First-principles data

DFT-PBE predicts that ordered Ge0.5Si0.5O2 in P2_1 has a cell length a of 5.078 Å, a unit-cell parameter b of 5.117 Å and a c of 7.144 Å.